3C-SiC, Ir on the Si site (Ir_Si), q = +1, n_def = 1 × 10²⁰ cm⁻³, no scattering by free carriers | PBEsol (partly with r²SCAN force constants) + T-matrix and Boltzmann transport (remark: the same calculation in r2SCAN missed its lab check on dopants that give free carriers; the defect's scattering is probably a little low; from a small supercell, whose images affect the defect strongly) | lattice thermal conductivity at 300 K (with only the defect's force-constant change): 341 W/(m K)